First-principles data

| Crystal | Case | Theory | Remark | Result |
|---|---|---|---|---|
| antiparallel bilayer of GaSe-type AlS on PtS2 in AbC CbbC stacking | stacking sequence read from the bottom up, capital letters denote anions, lattice-matched by strain | optB86b-vdW | not checked against measurements | energy relative to AbC AccA stacking 77.23 meV per unit cell; interlayer distance between facing atomic planes 3.686 angstrom; out-of-plane potential difference (top minus bottom, in vacuum) 78.6 mV |
| bilayer of GaSe-type GaInS2 (S-In-Ga-S from the bottom) on SnSe2 in AbC BaaB stacking | stacking sequence read from the bottom up, capital letters denote anions, lattice-matched by strain | r2SCAN+rVV10 | not checked against measurements | energy relative to AbC AccA stacking 5.79 meV per unit cell; interlayer distance between facing atomic planes 3.152 angstrom; out-of-plane potential difference (top minus bottom, in vacuum) 309.8 mV; interlayer shear mode frequency in the rigid-layer approximation 13.5 cm⁻¹; interlayer breathing mode of rigid layers 26.0 cm⁻¹; interlayer electron transfer (bottom to top) 0.82 ×10¹² cm⁻² |